Within r2SCAN+SOC, BaAl2S4(100) surface (P4/nbm) (film thickness 3.8 Å) is found to have an electron affinity of 2.57 eV. Within HISS+SOC, AlSb(101) surface (P42/mnm) (film thickness 11.3 Å) is found to have an electron affinity of 3.92 eV. Experiment gives AlSb (zincblende, F-43m) an electron affinity of 3.65 eV. Within r²SCAN, Ag5F4Br(100) surface (I4/m) (film thickness 7.8 Å) (remark: doubtful: the cells may differ in a second way, such as a distortion that only some of them made, so their differences needn't come from the stated change) is found to have an electron affinity of 4.86 eV. Ca2GeS4(001) surface (Fddd) (film thickness 7.5 Å) was studied in GGA-PBEsol, where its electron affinity equals 4.01 eV. CaCu2S2(11-20) surface (P-3m1) (film thickness 11.5 Å) was studied in r²SCAN, where its electron affinity equals 2.44 eV. antiferroelectric KCN(001) surface (film thickness 15.8 Å) was studied in DFT-LDA, where its electron affinity equals 2.26 eV. Within N12, RaAgPoF(100) surface (P4/nmm) (film thickness 9.4 Å) is found to have an electron affinity of 2.65 eV. Within r²SCAN, the (100) surface of SnGe3 (C2) (4.2 Å film, hydrogen-capped) is found to have an electron affinity of 3.09 eV.